Simulation summary

When neutral V_Sc in ScNi₂In (space group Fm3̄m) (Sc-rich chemical potentials) is calculated with r2SCAN meta-GGA, the ΔEf is 2.30 eV.

We ran r2SCAN meta-GGA on neutral V_Pt in Sc₄Pt₃Cu (space group R3̄m) (lattice site 3a (0 0 0), μ_Pt at the Pt-rich limit) and found that its ΔEf is 2.34 eV.

When a neutral O vacancy in Ba5Ta2O10 (space group Cmc21) (site 4a at 0 0.07 0.13, O-rich) is calculated with r2SCAN meta-GGA (remark: Another defect let the crystal relax to a form that is 3 meV per atom lower, so the crystal is unstable at 0 K), the ΔEf is 5.25 eV.

We ran r2SCAN+rVV10 on neutral V_Mo in 2H-molybdenum ditelluride (space group P6₃/mmc) (Mo-rich chemical potentials) and found that its ΔEf is 3.84 eV.

When neutral V_Mo in Mo₃S₄ (space group R3̄) (Mo-rich chemical potentials) is calculated with r2SCAN meta-GGA, the ΔEf is 2.60 eV.

We ran r2SCAN meta-GGA on a neutral O vacancy in TlCuPO4 (space group C2/c) (site 8f at 0.09 0.14 0.66, O-rich) and found that its ΔEf is 4.05 eV.

We ran r2SCAN meta-GGA on neutral V_Zn in CuZnTi(PO₄)₃ (space group R3c) (Zn-rich chemical potentials) and found that its ΔEf is 6.23 eV.

We ran r2SCAN meta-GGA on neutral V_Nb in NbPtSi (space group Pnma) (Nb-rich chemical potentials) and found that its ΔEf is 1.76 eV.

We ran r2SCAN meta-GGA on neutral V_C in Y₂B₃C₂ (space group Cmmm) (C-rich chemical potentials) and found that its ΔEf is 2.19 eV.

We ran r2SCAN meta-GGA on neutral V_Sr in SrAuSi₃ (space group I4mm) (Sr-rich chemical potentials) and found that its ΔEf is 3.19 eV.

When neutral Va_Na in cryolite-type sodium hexafluorovanadate(III) (4e (0.22, 0.06, 0.74), Na-rich environment) is calculated with r2SCAN+U, the ΔEf is 3.69 eV.

We ran r2SCAN meta-GGA on neutral V_Ga in CuGa₂O(SeO₃)₃ (space group Pmna) (Wyck. 4h, x/a = 0, y/b = 0.51, z/c = 0.12, Ga-rich chemical potentials) and found that its ΔEf is 6.98 eV.

We ran r2SCAN meta-GGA on a neutral O vacancy in ilmenite-type ZnGeO3 (space group R-3) (O-rich) and found that its ΔEf is 4.87 eV.

When neutral V_Al in RhPdZnAl (space group P4mm) (Al-rich chemical potentials) is calculated with r2SCAN meta-GGA, the ΔEf is 2.47 eV.

When neutral V_Pd in Dy₄PdGa₁₂ (space group Im3̄m) (Pd-rich chemical potentials) is calculated with r2SCAN meta-GGA, the ΔEf is 2.49 eV.

When a neutral Cr vacancy in CrSe2 (space group P-3m1) (Cr-rich) is calculated with r2SCAN+rVV10, the ΔEf is 4.26 eV.